Q: What does HSE06 on r²SCAN geometries give for a Ga atom (bonded to 5 O; 3.70 Å from the defect) at interstitial H (charge -1; as H on metal; nearest metals Zn at 1.6 Å, Zn at 1.7 Å, Zn at 2.4 Å, Zn at 2.8 Å and Ga at 3.5 Å) in amorphous Ga-Zn-O with Ga:Zn = 2:1 (remark: such values missed their lab check; a learned potential made the glass; usually not the lowest form at this charge; includes a lasting rearrangement of the glass)?
A: The quadrupole coupling C_Q of ⁷¹Ga is -13.8 MHz.

Task: estimate the HSE06 on r²SCAN geometries result for a Ga atom (bonded to 4 O; 3.84 Å from the defect) at an O vacancy holding two H (charge +2; as one H on metal and a hydroxyl; the missing O was bonded to 1 In, 1 Ga and 1 Zn; nearest metals Ga at 1.8 Å, Zn at 2.1 Å, In at 2.1 Å, Ga at 3.0 Å and Zn at 3.6 Å) in amorphous In-Ga-Zn-O (In:Ga:Zn = 2:1:1) (remark: such values missed their lab check; a learned potential made the glass; includes a lasting rearrangement of the glass; the sign means little, as η is near 1).
Answer: quadrupole coupling C_Q of ⁷¹Ga -9.7 MHz